Formula  Symmetry  Case  Functional  Remark  Result
4H-SiC  P63mc  interstitial C, 4H polytype, charge -1, Cs symmetry, local vibrational mode: the highest of 4, mainly a stretch of C-C  HSE06 at r2SCAN's lattice  -  harmonic vibrational wavenumber 1336 1/cm
low-density amorphous InGaZnO4 (5.24 g/cm³)  -  O atom (bonded to 1 In and 2 Ga; 3.56 Å from the defect) at an O vacancy holding one H (charge -1; as H on metal; the missing O was bonded to 2 Ga and 1 Zn; nearest metals Ga at 1.8 Å, Zn at 2.0 Å, Ga at 2.8 Å, Zn at 3.1 Å and Zn at 3.6 Å)  r2SCAN  not checked against measurements; a learned potential made the glass; it may ionize in a larger cell; metals trap two of the electrons, and in HSE06 such forms are almost never as stable as charge +1; without the cell's charged background, about 0.2 eV higher per unit of positive charge; with the core hole its sign may differ  initial-state O 1s core-level binding energy shift relative to the O average in the defect-free film 0.38 eV; initial-state ΔBE(O 1s) vs. the same atom without the defect -0.10 eV
methylated a-SiO2 (SiOCH model) with 2.8 Si-CH3 and 1.4 OH per nm²  -  1-octanethiol adsorbed, lateral cell area 2.90 nm², under 10 Pa of gas  transition-state theory on ωB97M-V//r2SCAN+rVV10  not checked against measurements; one patch of a glass that a learned potential made; the slab may have a lower form  log10 θ_mol,eq (fractional, non-reactive) at 250 °C -6.7
clean p(2×2)-reconstructed Si0.5Ge0.5(100) surface with asymmetric dimers  -  Cl atom (bonded to Si of the surface) of reacted SiMe3Cl (split into C3H9Si (on Ge) and Cl (on Si)), adsorption density 0.82 nm⁻²  PBEsol ΔSCF on r2SCAN+rVV10 geometries  not checked against measurements; one random arrangement of the alloy; other products may be lower  Cl 2p3/2 core-level shift vs. Si-bonded Cl in gaseous Me3SiCl -1.48 eV
wz-GaN with a cation-site Sc concentration of 8.33%  -  (0001) film, in-plane biaxial strain -1%, a single quasi-random Ga44Sc4N48 configuration, best (lowest) unconstrained path found for reversing P in 48 f.u.  r2SCAN  not checked against measurements  ferroelectric switching barrier 108.0 meV per formula unit
HfO2 with the monoclinic P21/c structure, Mg acceptors on 3.12% of the cation sublattice, O-site vacancies (1.56%) providing charge compensation  -  epitaxial constraint: polar phase (111), biaxial strain +1%, orientation of lowest energy for this phase, 1 SQS, Hf31MgO63  PBEsol  not checked against measurements  pseudocubic short-axis length 4.912 Å; median of the three pseudocubic lattice parameters 5.063 Å; largest pseudocubic lattice parameter 5.277 Å
SiCl2CH2CHCH2* on the Ni-terminated δ-Ni2Si(100) surface (axes b < a < c)  -  -  rev-vdW-DF2  -  shortest C-Ni distance (adsorbate C, surface Ni) 2.07 Å; shortest Si-Ni distance (adsorbate Si, surface Ni) 2.25 Å; shortest Cl-Ni distance (adsorbate Cl, surface Ni) 2.29 Å; r_max(C–C), adsorbate-internal bonds 1.51 Å; C–Si bond length in the adsorbate 1.90 Å; longest intra-adsorbate Si-Cl bond length 2.23 Å
a-TiO2 slab with 4.1 surface OH per nm²  -  reaction EtOH → OEt* + H* (by O-H scission; EtOH = ethanol), surface cell area 1.46 nm²  r2SCAN+rVV10  one patch of a glass that a learned potential made  newly formed H-O bond length in the product 0.98 Å; newly formed O-Ti bond length in the product 1.77 Å
HfCd  P4/nmm  -  r2SCAN + Boltzmann transport with electron-phonon scattering  this method missed its lab check on Hall coefficients for a constant mean free path  295 K ordinary Hall coeff. (low field, B along a, − for electrons, + for holes) 6.38 ×10⁻¹⁰ m³/C; low-field ordinary Hall coeff. (295 K, B ∥ c, n-type negative) 1.01 ×10⁻¹⁰ m³/C; direction-averaged ordinary low-field Hall coefficient R_H at 295 K (negative for electrons) 4.59 ×10⁻¹⁰ m³/C; μ_Hall (295 K, e-ph scattering only, from direction-averaged quantities) 22 cm²/Vs
Σ9 (110)/(-7-78)[1-10] asymmetric tilt grain boundary in bcc Mo  -  -  r2SCAN  -  radius of the largest sphere that contains no nucleus 2.15 Å
CHNH(ads) → HCN(ads) + H(ads) on C54-TiSi2(131) (Si/Ti termination, a < b < c)  -  -  harmonic transition-state theory on r2SCAN+rVV10//rev-vdW-DF2  the same calculation in rev-vdW-DF2 missed its lab check on barriers; the surface itself rearranges  base-10 logarithm of the per-site reverse rate constant in s⁻¹ at 300 °C and unit coverages 7.1
[Fe(C2H3O2)2(H2O)4]+ in water  -  octahedral, sextet, ligand bound by 2 carboxyl O; ligand, in any protonation state: acetate  B3LYP-D4/C-PCM with no outer waters  -  distance from the Fe center to the coordinated carboxyl oxygen 1.950 Å; min. Fe–water bond length 2.071 Å; longest Fe–O(aqua) distance 2.109 Å